Relaxed structures from a DFT study of Mn on Ga's site next to O on N's site in GaN (P63mc)

They can include metastable forms and reference structures, such as a clean host or a free molecule. Learned potentials proposed many of the starting structures, and made any amorphous part.

A periodic cell (Ga149MnN149O, charge +2, net moment 3 μB), relaxed in DD-r2SCAN (18.4% exact exchange):
300
Lattice="15.8551 0 0 -7.9275 13.7309 0 0 0 15.4707" pbc="T T T"
Mn -0.001 1.774 -0.001
Ga 6.342 1.832 0
Ga 9.511 1.832 0
Ga 3.191 1.853 0.026
Ga 12.663 1.853 0.026
Ga -1.654 4.645 0.012
Ga 1.652 4.645 0.012
Ga 4.767 4.584 -0.001
Ga 11.086 4.584 -0.001
Ga -0.001 7.349 0.002
Ga 7.927 10.044 0.003
Ga -4.758 10.064 0
Ga -1.587 10.078 -0.001
Ga 1.585 10.078 -0.001
Ga 4.757 10.064 0
Ga -6.348 12.76 0.022
Ga -3.171 12.812 0.006
Ga -0.001 12.817 0
Ga 3.17 12.812 0.006
Ga 6.347 12.76 0.022
N -0.001 1.805 1.849
N 3.166 1.828 1.949
N 6.338 1.829 1.941
N 9.515 1.829 1.941
N 12.688 1.828 1.949
N -1.58 4.572 1.924
N 1.579 4.572 1.924
N 4.75 4.572 1.94
N 7.927 4.572 1.941
N 11.104 4.572 1.94
N -3.17 7.319 1.939
N -0.001 7.324 1.941
N 3.168 7.319 1.939
N 6.34 7.317 1.941
N 9.514 7.317 1.941
N -4.757 10.064 1.942
N -1.587 10.07 1.942
N 1.586 10.07 1.942
N 4.756 10.064 1.942
N 7.927 10.06 1.945
N -3.174 12.814 1.946
N -0.001 12.816 1.943
N 3.173 12.814 1.946
N -6.344 12.799 1.95
N 6.342 12.799 1.95
Ga 1.617 0.878 2.586
Ga 4.767 0.908 2.587
Ga 7.927 0.913 2.58
Ga 11.087 0.908 2.587
Ga 14.237 0.878 2.586
Ga -0.001 3.685 2.566
Ga 3.177 3.662 2.589
Ga 6.343 3.66 2.58
Ga 9.511 3.66 2.58
Ga 12.677 3.662 2.589
Ga -1.585 6.422 2.583
Ga 1.584 6.422 2.583
Ga 4.757 6.407 2.58
Ga 7.927 6.404 2.578
Ga 11.097 6.407 2.58
Ga 6.34 9.145 2.582
Ga 9.514 9.145 2.582
Ga -3.169 9.153 2.58
Ga -0.001 9.161 2.58
Ga 3.168 9.153 2.58
Ga -4.746 11.884 2.589
Ga -1.583 11.899 2.581
Ga 1.582 11.899 2.581
Ga 4.745 11.884 2.589
Ga 7.927 11.877 2.596
N 1.578 0.914 4.511
N 4.753 0.915 4.525
N 7.927 0.916 4.521
N 11.101 0.915 4.525
N 14.276 0.914 4.511
N -0.001 3.646 4.494
N 3.167 3.66 4.521
N 6.339 3.66 4.521
N 9.514 3.66 4.521
N 12.687 3.66 4.521
N -1.584 6.401 4.519
N 1.583 6.401 4.519
N 4.754 6.405 4.52
N 7.927 6.405 4.52
N 11.1 6.405 4.52
N -3.171 9.151 4.521
N -0.001 9.153 4.521
N 3.169 9.151 4.521
N 6.341 9.151 4.523
N 9.513 9.151 4.523
N -4.758 11.899 4.527
N -1.587 11.9 4.523
N 1.585 11.9 4.523
N 4.756 11.899 4.527
N 7.927 11.896 4.53
Ga -0.001 1.825 5.165
Ga 3.172 1.83 5.16
Ga 6.343 1.831 5.159
Ga 9.511 1.831 5.159
Ga 12.681 1.83 5.16
Ga -1.587 4.575 5.157
Ga 1.586 4.575 5.157
Ga 4.759 4.578 5.159
Ga 7.927 4.576 5.156
Ga 11.095 4.578 5.159
Ga -3.173 7.322 5.157
Ga -0.001 7.325 5.157
Ga 3.172 7.322 5.157
Ga 6.342 7.32 5.157
Ga 9.512 7.32 5.157
Ga -4.757 10.064 5.16
Ga -1.586 10.069 5.157
Ga 1.585 10.069 5.157
Ga 4.756 10.064 5.16
Ga 7.927 10.06 5.163
Ga -6.343 12.806 5.164
Ga -3.17 12.813 5.162
Ga -0.001 12.815 5.158
Ga 3.168 12.813 5.162
Ga 6.341 12.806 5.164
N -0.001 1.832 7.105
N 3.166 1.83 7.102
N 6.34 1.831 7.102
N 9.514 1.831 7.102
N 12.687 1.83 7.102
N -1.583 4.575 7.099
N 1.581 4.575 7.099
N 4.754 4.576 7.101
N 7.927 4.576 7.1
N 11.1 4.576 7.101
N -3.171 7.323 7.1
N -0.001 7.324 7.099
N 3.17 7.323 7.1
N 6.341 7.322 7.1
N 9.513 7.322 7.1
N -4.758 10.07 7.103
N -1.587 10.071 7.1
N 1.585 10.071 7.1
N 4.757 10.07 7.103
N 7.927 10.07 7.105
N -6.344 12.818 7.105
N -3.173 12.816 7.104
N -0.001 12.817 7.101
N 3.172 12.816 7.104
N 6.343 12.818 7.105
Ga 1.586 0.914 7.739
Ga 4.757 0.915 7.735
Ga 7.927 0.915 7.735
Ga 11.096 0.915 7.735
Ga 14.268 0.914 7.739
Ga -0.001 3.664 7.738
Ga 3.172 3.662 7.733
Ga 6.343 3.661 7.734
Ga 9.511 3.661 7.734
Ga 12.682 3.662 7.733
Ga -1.587 6.412 7.73
Ga 1.585 6.412 7.73
Ga 4.757 6.409 7.733
Ga 7.927 6.407 7.733
Ga 11.097 6.409 7.733
Ga -3.171 9.156 7.733
Ga -0.001 9.158 7.731
Ga 3.17 9.156 7.733
Ga 6.341 9.152 7.735
Ga 9.513 9.152 7.735
Ga -4.756 11.899 7.736
Ga -1.585 11.901 7.734
Ga 1.584 11.901 7.734
Ga 4.755 11.899 7.736
Ga 7.927 11.897 7.738
N 1.582 0.919 9.692
N 4.753 0.919 9.684
N 7.927 0.918 9.681
N 11.101 0.919 9.684
N 14.272 0.919 9.692
N -0.001 3.668 9.693
N 3.17 3.662 9.684
N 6.341 3.662 9.68
N 9.513 3.662 9.68
N 12.684 3.662 9.684
N -1.587 6.413 9.678
N 1.586 6.413 9.678
N 4.756 6.409 9.678
N 7.927 6.408 9.678
N 11.098 6.409 9.678
N -3.172 9.158 9.678
N -0.001 9.159 9.677
N 3.171 9.158 9.678
N 6.341 9.155 9.68
N 9.512 9.155 9.68
N -4.76 11.904 9.684
N -1.587 11.904 9.679
N 1.586 11.904 9.679
N 4.759 11.904 9.684
N 7.927 11.903 9.687
Ga -0.001 1.836 10.299
Ga 3.174 1.833 10.31
Ga 6.343 1.832 10.31
Ga 9.511 1.832 10.31
Ga 12.68 1.833 10.31
Ga -1.595 4.59 10.299
Ga 1.594 4.59 10.299
Ga 4.761 4.581 10.307
Ga 7.927 4.579 10.309
Ga 11.093 4.581 10.307
Ga -3.176 7.33 10.306
Ga -0.001 7.333 10.304
Ga 3.175 7.33 10.306
Ga 6.343 7.324 10.309
Ga 9.511 7.324 10.309
Ga -4.759 10.07 10.31
Ga -1.587 10.074 10.308
Ga 1.585 10.074 10.308
Ga 4.757 10.07 10.31
Ga 7.927 10.065 10.31
Ga -6.343 12.812 10.312
Ga -3.17 12.816 10.311
Ga -0.001 12.817 10.31
Ga 3.169 12.816 10.311
Ga 6.341 12.812 10.312
N 3.162 1.833 12.273
N 6.338 1.832 12.26
N 9.516 1.832 12.26
N 12.692 1.833 12.273
N -0.001 1.855 12.286
N -1.591 4.591 12.267
N 1.59 4.591 12.267
N 4.755 4.578 12.257
N 7.927 4.577 12.257
N 11.099 4.578 12.257
N -3.175 7.33 12.254
N -0.001 7.333 12.253
N 3.174 7.33 12.254
N 6.342 7.323 12.256
N 9.512 7.323 12.256
N -4.761 10.075 12.257
N -1.588 10.075 12.255
N 1.586 10.075 12.255
N 4.76 10.075 12.257
N 7.927 10.07 12.258
N -6.348 12.825 12.274
N -3.175 12.819 12.259
N -0.001 12.819 12.257
N 3.173 12.819 12.259
N 6.347 12.825 12.274
Ga -0.001 3.7 12.792
Ga 1.583 0.918 12.859
Ga 4.76 0.913 12.887
Ga 7.927 0.916 12.887
Ga 11.094 0.913 12.887
Ga 14.271 0.918 12.859
Ga 3.18 3.668 12.881
Ga 6.344 3.663 12.886
Ga 9.51 3.663 12.886
Ga 12.674 3.668 12.881
Ga -1.589 6.435 12.878
Ga 1.588 6.435 12.878
Ga 4.758 6.413 12.885
Ga 7.927 6.408 12.888
Ga 11.095 6.413 12.885
Ga -3.173 9.163 12.885
Ga -0.001 9.168 12.885
Ga 3.172 9.163 12.885
Ga 6.341 9.152 12.888
Ga 9.513 9.152 12.888
Ga -4.753 11.899 12.888
Ga -1.585 11.904 12.888
Ga 1.584 11.904 12.888
Ga 4.752 11.899 12.888
Ga 7.927 11.889 12.893
N 4.732 0.918 14.837
N 7.927 0.917 14.834
N 11.122 0.918 14.837
O -0.001 3.733 14.81
N 3.15 3.66 14.832
N 6.336 3.659 14.833
N 9.518 3.659 14.833
N 12.704 3.66 14.832
N -1.58 6.423 14.827
N 1.578 6.423 14.827
N 4.75 6.406 14.833
N 7.927 6.404 14.834
N 11.104 6.406 14.833
N 6.339 9.149 14.834
N 9.515 9.149 14.834
N -3.171 9.162 14.831
N -0.001 9.165 14.832
N 3.169 9.162 14.831
N -4.761 11.906 14.837
N -1.589 11.908 14.835
N 1.588 11.908 14.835
N 4.76 11.906 14.837
N 7.927 11.886 14.84
N 1.52 0.918 14.88
N 14.333 0.918 14.88
Ga 7.927 4.576 15.469
Ga -3.182 7.341 15.469
Ga 3.18 7.341 15.469
Ga 6.343 7.318 15.469
Ga 9.511 7.318 15.469

A periodic cell (Ga149MnN149O, charge +1, net moment 4 μB), relaxed in DD-r2SCAN (18.4% exact exchange):
300
Lattice="15.8551 0 0 -7.9275 13.7309 0 0 0 15.4707" pbc="T T T"
Ga -0.01 1.755 0.007
Ga 3.191 1.792 0.014
Ga 6.346 1.826 0.001
Ga 9.511 1.829 -0.001
Ga 12.672 1.825 0.001
Ga -1.656 4.607 0.007
Ga 4.782 4.573 0.011
Ga 7.933 4.577 0.001
Ga 11.085 4.578 -0.001
Ga -3.183 7.33 -0.001
Ga 3.18 7.348 0.011
Ga 6.341 7.323 0.001
Ga 9.509 7.324 -0.001
Ga -0.025 7.36 0.014
Ga -4.761 10.067 -0.001
Ga -1.593 10.079 0.002
Ga 1.583 10.076 0.001
Ga 4.759 10.074 0.001
Ga 7.926 10.066 -0.001
Ga -6.343 12.802 -0.001
Ga -3.167 12.805 0.002
Ga -0.001 12.816 -0.001
Ga 3.168 12.815 -0.001
Ga 6.336 12.804 -0.001
N 0.006 1.843 1.924
N 6.344 1.831 1.945
N 9.516 1.832 1.943
N 12.687 1.833 1.941
N -1.572 4.577 1.924
N 1.615 4.595 1.897
N 4.771 4.58 1.95
N 7.934 4.578 1.945
N 11.106 4.577 1.941
N -3.169 7.322 1.941
N 3.18 7.335 1.95
N 6.345 7.325 1.945
N 9.515 7.323 1.943
N -4.757 10.069 1.942
N -1.588 10.071 1.945
N 1.586 10.072 1.945
N 4.76 10.075 1.945
N 7.928 10.071 1.943
N -6.343 12.819 1.941
N -3.171 12.813 1.945
N 0 12.816 1.944
N 3.173 12.818 1.943
N 6.346 12.822 1.941
N 3.177 1.824 1.95
N -0.004 7.333 1.95
Ga 1.593 0.912 2.582
Ga 4.767 0.909 2.586
Ga 7.931 0.915 2.579
Ga 11.097 0.915 2.579
Ga 14.267 0.917 2.58
Ga 0.008 3.667 2.56
Ga 3.2 3.653 2.574
Ga 6.355 3.659 2.584
Ga 9.517 3.661 2.58
Ga 12.684 3.659 2.58
Ga -1.585 6.417 2.582
Ga 1.592 6.438 2.574
Ga 4.764 6.412 2.585
Ga 7.93 6.409 2.58
Ga 11.098 6.409 2.579
Ga -3.172 9.156 2.579
Ga -0.001 9.167 2.586
Ga 3.175 9.167 2.584
Ga 6.344 9.156 2.58
Ga 9.513 9.154 2.578
Ga -4.755 11.899 2.579
Ga -1.584 11.901 2.581
Ga 1.586 11.904 2.579
Ga 4.758 11.904 2.58
Ga 7.928 11.899 2.579
N 1.585 0.918 4.521
N 4.758 0.916 4.527
N 7.929 0.916 4.523
N 11.102 0.918 4.522
N 14.276 0.921 4.519
N 0.012 3.669 4.499
N 3.171 3.664 4.514
N 6.344 3.662 4.526
N 9.517 3.663 4.523
N 12.692 3.665 4.519
N -1.584 6.407 4.521
N 1.588 6.407 4.514
N 4.757 6.409 4.526
N 7.928 6.408 4.523
N 11.1 6.408 4.521
N -3.171 9.154 4.522
N 0.001 9.156 4.527
N 3.172 9.157 4.526
N 6.342 9.155 4.523
N 9.513 9.154 4.522
N -4.757 11.901 4.522
N -1.585 11.901 4.524
N 1.587 11.902 4.523
N 4.759 11.903 4.523
N 7.928 11.902 4.521
Ga 0.004 1.836 5.155
Ga 3.174 1.832 5.157
Ga 6.345 1.831 5.16
Ga 9.514 1.832 5.157
Ga 12.685 1.832 5.156
Ga -1.58 4.579 5.155
Ga 1.592 4.581 5.159
Ga 4.761 4.579 5.159
Ga 7.93 4.578 5.159
Ga 11.101 4.579 5.156
Ga -3.172 7.325 5.157
Ga 0.002 7.326 5.157
Ga 3.174 7.327 5.159
Ga 6.344 7.325 5.159
Ga 9.513 7.324 5.156
Ga -4.757 10.069 5.156
Ga -1.586 10.071 5.159
Ga 1.587 10.073 5.16
Ga 4.759 10.072 5.159
Ga 7.928 10.069 5.156
Ga -6.342 12.815 5.157
Ga -3.17 12.815 5.159
Ga 0.001 12.817 5.158
Ga 3.172 12.817 5.157
Ga 6.344 12.817 5.156
N 0.001 1.836 7.101
N 3.17 1.834 7.102
N 6.342 1.831 7.103
N 9.513 1.831 7.1
N 12.685 1.832 7.099
N -1.581 4.576 7.101
N 1.585 4.577 7.103
N 4.754 4.576 7.104
N 7.927 4.577 7.103
N 11.1 4.577 7.1
N -3.171 7.322 7.1
N 0.002 7.322 7.102
N 3.169 7.322 7.104
N 6.34 7.322 7.104
N 9.512 7.323 7.1
N -4.758 10.069 7.1
N -1.586 10.069 7.102
N 1.586 10.07 7.103
N 4.756 10.069 7.103
N 7.927 10.069 7.1
N -6.343 12.817 7.1
N -3.172 12.816 7.102
N 0 12.816 7.101
N 3.171 12.816 7.1
N 6.342 12.817 7.1
Ga 1.586 0.915 7.732
Ga 4.757 0.915 7.734
Ga 7.928 0.915 7.735
Ga 11.097 0.915 7.732
Ga 14.269 0.915 7.731
Ga 0.002 3.663 7.741
Ga 3.171 3.662 7.74
Ga 6.342 3.661 7.736
Ga 9.512 3.661 7.733
Ga 12.683 3.662 7.731
Ga -1.586 6.41 7.732
Ga 1.586 6.408 7.74
Ga 4.756 6.408 7.738
Ga 7.927 6.408 7.735
Ga 11.097 6.408 7.733
Ga -3.172 9.155 7.733
Ga 0 9.156 7.734
Ga 3.17 9.155 7.736
Ga 6.341 9.154 7.735
Ga 9.512 9.154 7.733
Ga -4.757 11.899 7.733
Ga -1.585 11.901 7.734
Ga 1.585 11.901 7.735
Ga 4.755 11.9 7.733
Ga 7.927 11.899 7.733
N 1.584 0.914 9.681
N 4.754 0.915 9.68
N 7.926 0.915 9.679
N 11.096 0.915 9.677
N 14.267 0.914 9.678
N 0 3.662 9.697
N 3.165 3.662 9.692
N 6.337 3.661 9.683
N 9.51 3.661 9.678
N 12.681 3.661 9.678
N -1.588 6.408 9.681
N 1.583 6.403 9.692
N 4.752 6.405 9.686
N 7.924 6.407 9.68
N 11.096 6.408 9.678
N -3.173 9.154 9.678
N -0.002 9.153 9.68
N 3.168 9.151 9.683
N 6.339 9.152 9.68
N 9.511 9.153 9.678
N -4.758 11.899 9.678
N -1.587 11.9 9.678
N 1.584 11.899 9.679
N 4.754 11.899 9.678
N 7.926 11.898 9.678
Ga -0.003 1.82 10.302
Ga 3.172 1.826 10.312
Ga 6.341 1.829 10.312
Ga 9.51 1.83 10.31
Ga 12.679 1.828 10.307
Ga -1.597 4.581 10.302
Ga 1.587 4.579 10.324
Ga 4.756 4.576 10.319
Ga 7.925 4.577 10.311
Ga 11.092 4.578 10.308
Ga -3.177 7.326 10.309
Ga -0.004 7.327 10.312
Ga 3.17 7.324 10.319
Ga 6.34 7.322 10.314
Ga 9.509 7.323 10.311
Ga -4.76 10.068 10.31
Ga -1.588 10.07 10.31
Ga 1.584 10.07 10.312
Ga 4.755 10.068 10.311
Ga 7.925 10.067 10.311
Ga -6.343 12.809 10.309
Ga -3.172 12.813 10.31
Ga -0.002 12.815 10.311
Ga 3.168 12.814 10.31
Ga 6.339 12.81 10.308
N -0.005 1.821 12.264
N 3.169 1.823 12.261
N 6.339 1.829 12.258
N 9.51 1.83 12.256
N 12.68 1.829 12.254
N -1.597 4.579 12.264
N 1.575 4.572 12.31
N 4.748 4.572 12.27
N 7.923 4.576 12.257
N 11.093 4.577 12.255
N -3.177 7.323 12.256
N -0.008 7.326 12.261
N 3.162 7.319 12.27
N 6.335 7.32 12.261
N 9.508 7.322 12.257
N -4.761 10.067 12.256
N -1.59 10.069 12.255
N 1.582 10.069 12.258
N 4.753 10.067 12.257
N 7.924 10.066 12.257
N -6.345 12.811 12.256
N -3.174 12.812 12.255
N -0.002 12.815 12.257
N 3.169 12.814 12.256
N 6.339 12.811 12.255
Ga -0.027 3.647 12.805
Ga 1.59 0.903 12.884
Ga 4.762 0.906 12.891
Ga 7.926 0.913 12.89
Ga 11.091 0.912 12.888
Ga 14.255 0.903 12.882
Ga 3.182 3.641 12.9
Ga 6.344 3.658 12.893
Ga 9.507 3.66 12.888
Ga 12.666 3.655 12.882
Ga -1.594 6.418 12.884
Ga 1.572 6.428 12.9
Ga 4.753 6.406 12.898
Ga 7.923 6.407 12.891
Ga 11.091 6.408 12.888
Ga -3.175 9.157 12.888
Ga -0.006 9.164 12.891
Ga 3.168 9.158 12.893
Ga 6.339 9.152 12.891
Ga 9.509 9.152 12.889
Ga -4.757 11.896 12.888
Ga -1.587 11.9 12.889
Ga 1.583 11.901 12.89
Ga 4.751 11.896 12.888
Ga 7.924 11.894 12.888
N 1.582 0.921 14.831
N 4.767 0.897 14.836
N 7.929 0.914 14.835
N 11.097 0.915 14.833
N 14.261 0.915 14.829
O -0.09 3.61 14.79
N 6.353 3.657 14.837
N 9.514 3.659 14.833
N 12.679 3.655 14.829
N -1.582 6.403 14.831
N 4.747 6.403 14.844
N 7.925 6.406 14.836
N 11.097 6.406 14.834
N -3.172 9.154 14.834
N -0.011 9.173 14.836
N 3.172 9.166 14.837
N 6.339 9.153 14.836
N 9.511 9.153 14.835
N -4.758 11.9 14.834
N -1.585 11.901 14.834
N 1.585 11.903 14.835
N 4.754 11.903 14.833
N 7.925 11.9 14.834
N 3.21 3.606 14.865
N 1.557 6.47 14.865
Mn 1.674 4.629 15.447

A periodic cell (Ga149MnN149O, net moment 5 μB), relaxed in DD-r2SCAN (18.4% exact exchange):
300
Lattice="15.8551 0 0 -7.9275 13.7309 0 0 0 15.4707" pbc="T T T"
Ga -0.015 1.759 0.015
Ga 3.194 1.833 0
Ga 9.509 1.83 0
Ga 12.672 1.824 0.004
Ga -1.656 4.601 0.015
Mn 1.612 4.593 0.007
Ga 7.931 4.578 0
Ga 11.085 4.578 0.002
Ga -3.171 7.327 -0.001
Ga 0.013 7.343 0
Ga 9.512 7.325 0
Ga -4.758 10.069 0
Ga -1.589 10.076 0.002
Ga 4.759 10.073 0
Ga 7.928 10.068 0
Ga -6.339 12.814 -0.001
Ga -3.167 12.81 0.002
Ga -0.001 12.815 -0.001
Ga 3.167 12.813 0
Ga 6.336 12.804 0.002
N -0.005 1.839 1.934
N 3.174 1.829 1.948
N 6.342 1.831 1.943
N 9.513 1.831 1.944
N 12.682 1.83 1.945
N -1.581 4.57 1.934
N 4.758 4.576 1.945
N 7.931 4.578 1.945
N 11.1 4.577 1.945
N -3.168 7.32 1.943
N -0.001 7.327 1.948
N 3.17 7.326 1.945
N 6.342 7.324 1.944
N 9.514 7.324 1.944
N -4.757 10.07 1.944
N -1.588 10.071 1.947
N 1.585 10.07 1.943
N 4.758 10.072 1.945
N 7.928 10.071 1.944
N -6.344 12.82 1.943
N -3.171 12.814 1.947
N -0.001 12.816 1.944
N 3.171 12.816 1.944
N 6.342 12.818 1.945
N 1.579 4.574 2.055
Ga 1.592 0.921 2.579
Ga 4.757 0.916 2.579
Ga 7.925 0.916 2.577
Ga 11.094 0.914 2.58
Ga 14.265 0.915 2.583
Ga 0.009 3.667 2.605
Ga 3.168 3.665 2.59
Ga 6.34 3.663 2.576
Ga 9.512 3.661 2.58
Ga 12.681 3.659 2.583
Ga -1.578 6.411 2.579
Ga 1.586 6.404 2.59
Ga 4.752 6.406 2.574
Ga 7.926 6.408 2.577
Ga 11.099 6.409 2.578
Ga -3.17 9.154 2.578
Ga 0 9.155 2.579
Ga 3.171 9.152 2.576
Ga 6.342 9.153 2.577
Ga 9.513 9.154 2.578
Ga -4.756 11.901 2.578
Ga -1.586 11.901 2.58
Ga 1.584 11.899 2.577
Ga 4.755 11.9 2.58
Ga 7.928 11.901 2.578
N 1.582 0.918 4.524
N 4.757 0.914 4.524
N 7.928 0.915 4.522
N 11.098 0.916 4.524
N 14.269 0.915 4.524
N -0.013 3.655 4.547
N 3.18 3.656 4.542
N 6.344 3.662 4.523
N 9.514 3.661 4.523
N 12.683 3.662 4.524
N -1.586 6.404 4.524
N 1.585 6.419 4.542
N 4.756 6.408 4.523
N 7.928 6.408 4.522
N 11.098 6.408 4.522
N -3.172 9.153 4.522
N -0.002 9.156 4.524
N 3.172 9.157 4.523
N 6.343 9.155 4.522
N 9.513 9.154 4.522
N -4.758 11.9 4.522
N -1.586 11.9 4.524
N 1.585 11.901 4.522
N 4.756 11.902 4.523
N 7.927 11.901 4.522
Ga 1.587 4.578 5.149
Ga -0.002 1.828 5.168
Ga 3.173 1.83 5.162
Ga 6.342 1.831 5.155
Ga 9.512 1.831 5.156
Ga 12.683 1.83 5.158
Ga -1.589 4.577 5.168
Ga 4.759 4.577 5.16
Ga 7.927 4.578 5.155
Ga 11.097 4.578 5.157
Ga -3.171 7.323 5.155
Ga 0 7.326 5.161
Ga 3.172 7.326 5.16
Ga 6.341 7.323 5.153
Ga 9.512 7.324 5.156
Ga -4.757 10.069 5.156
Ga -1.586 10.07 5.156
Ga 1.586 10.07 5.155
Ga 4.756 10.069 5.155
Ga 7.927 10.069 5.156
Ga -6.343 12.816 5.155
Ga -3.171 12.815 5.156
Ga 0 12.816 5.156
Ga 3.17 12.815 5.156
Ga 6.341 12.814 5.157
N -0.002 1.829 7.112
N 3.17 1.828 7.107
N 6.342 1.83 7.1
N 9.512 1.831 7.101
N 12.683 1.831 7.103
N -1.589 4.577 7.112
N 1.584 4.576 7.102
N 4.758 4.578 7.105
N 7.928 4.578 7.1
N 11.098 4.577 7.102
N -3.173 7.324 7.1
N -0.003 7.324 7.107
N 3.172 7.325 7.105
N 6.343 7.324 7.098
N 9.513 7.324 7.1
N -4.757 10.069 7.1
N -1.587 10.07 7.1
N 1.585 10.07 7.1
N 4.757 10.07 7.1
N 7.927 10.07 7.1
N -6.343 12.814 7.1
N -3.172 12.814 7.1
N 0 12.816 7.101
N 3.17 12.816 7.101
N 6.341 12.815 7.102
Ga 1.586 0.912 7.736
Ga 4.758 0.914 7.733
Ga 7.926 0.915 7.734
Ga 11.096 0.914 7.734
Ga 14.267 0.913 7.737
Ga 0.002 3.663 7.738
Ga 3.17 3.663 7.733
Ga 6.343 3.661 7.733
Ga 9.511 3.662 7.734
Ga 12.681 3.661 7.737
Ga -1.588 6.41 7.736
Ga 1.586 6.407 7.733
Ga 4.758 6.409 7.733
Ga 7.927 6.408 7.733
Ga 11.097 6.409 7.734
Ga -3.172 9.155 7.734
Ga -0.001 9.156 7.733
Ga 3.171 9.155 7.733
Ga 6.342 9.154 7.733
Ga 9.512 9.154 7.734
Ga -4.757 11.9 7.734
Ga -1.586 11.9 7.734
Ga 1.584 11.9 7.734
Ga 4.755 11.899 7.734
Ga 7.927 11.899 7.734
N 1.584 0.912 9.68
N 4.758 0.914 9.676
N 7.927 0.915 9.679
N 11.097 0.915 9.68
N 14.266 0.913 9.683
N -0.001 3.661 9.691
N 3.169 3.662 9.681
N 6.344 3.66 9.677
N 9.512 3.661 9.679
N 12.68 3.66 9.683
N -1.59 6.409 9.68
N 1.585 6.407 9.681
N 4.759 6.41 9.674
N 7.927 6.408 9.678
N 11.097 6.408 9.68
N -3.172 9.154 9.679
N -0.001 9.157 9.676
N 3.17 9.157 9.677
N 6.342 9.154 9.678
N 9.512 9.154 9.679
N -4.757 11.9 9.679
N -1.586 11.9 9.678
N 1.584 11.9 9.679
N 4.755 11.9 9.679
N 7.927 11.9 9.68
Ga -0.001 1.823 10.304
Ga 3.173 1.828 10.307
Ga 6.341 1.831 10.314
Ga 9.51 1.83 10.312
Ga 12.68 1.829 10.312
Ga -1.593 4.581 10.304
Ga 1.59 4.58 10.319
Ga 4.76 4.58 10.308
Ga 7.926 4.577 10.312
Ga 11.093 4.578 10.312
Ga -3.174 7.325 10.313
Ga -0.001 7.327 10.307
Ga 3.175 7.326 10.308
Ga 6.342 7.323 10.313
Ga 9.511 7.323 10.313
Ga -4.757 10.069 10.312
Ga -1.586 10.07 10.312
Ga 1.585 10.069 10.314
Ga 4.756 10.068 10.312
Ga 7.926 10.068 10.313
Ga -6.342 12.812 10.313
Ga -3.171 12.815 10.312
Ga -0.001 12.815 10.313
Ga 3.169 12.814 10.312
Ga 6.34 12.811 10.312
N 3.172 1.821 12.244
N 4.763 4.582 12.244
N -0.009 7.329 12.244
N 3.178 7.327 12.244
N -0.004 1.823 12.262
N 6.341 1.831 12.258
N 9.511 1.831 12.257
N 12.681 1.829 12.259
N -1.594 4.578 12.262
N 1.581 4.575 12.283
N 7.928 4.578 12.256
N 11.095 4.578 12.257
N -3.173 7.323 12.259
N 6.344 7.325 12.257
N 9.513 7.324 12.258
N -4.758 10.069 12.258
N -1.588 10.071 12.255
N 1.585 10.069 12.258
N 4.758 10.07 12.256
N 7.927 10.07 12.258
N -6.344 12.814 12.259
N -3.171 12.813 12.255
N -0.001 12.815 12.257
N 3.17 12.815 12.257
N 6.341 12.813 12.257
Ga -0.013 3.654 12.809
Ga 1.595 0.913 12.885
Ga 4.757 0.913 12.893
Ga 7.925 0.915 12.892
Ga 11.092 0.912 12.891
Ga 14.26 0.907 12.887
Ga 3.193 3.65 12.896
Ga 6.341 3.664 12.894
Ga 9.508 3.661 12.891
Ga 12.672 3.658 12.887
Ga -1.583 6.417 12.885
Ga 1.586 6.434 12.896
Ga 4.755 6.407 12.891
Ga 7.926 6.408 12.892
Ga 11.096 6.409 12.892
Ga -3.171 9.156 12.89
Ga -0.002 9.156 12.893
Ga 3.172 9.153 12.894
Ga 6.341 9.153 12.892
Ga 9.512 9.154 12.891
Ga -4.755 11.899 12.89
Ga -1.586 11.9 12.892
Ga 1.583 11.898 12.892
Ga 4.754 11.897 12.891
Ga 7.927 11.898 12.892
N 1.582 0.929 14.833
N 4.767 0.894 14.836
N 7.929 0.914 14.836
N 11.095 0.914 14.836
N 14.257 0.908 14.834
O -0.151 3.575 14.773
N 3.264 3.601 14.796
N 6.364 3.661 14.836
N 9.515 3.66 14.835
N 12.671 3.655 14.834
N -1.576 6.399 14.833
N 4.757 6.409 14.835
N 7.93 6.41 14.837
N 11.101 6.407 14.837
N 1.579 6.519 14.796
N -3.172 9.153 14.836
N -0.014 9.175 14.836
N 3.181 9.174 14.836
N 6.345 9.156 14.837
N 9.514 9.155 14.836
N -4.758 11.901 14.836
N -1.586 11.9 14.835
N 1.584 11.903 14.836
N 4.756 11.904 14.835
N 7.928 11.903 14.837
Ga 6.342 1.831 15.467
Ga 4.763 4.568 15.464
Ga 3.165 7.334 15.464
Ga 6.339 7.322 15.469
Ga 1.585 10.069 15.467
